Simulation summary

r2SCAN+rVV10 gives InSn3Bi (P21/m) a volume of 28.8 Å³/atom.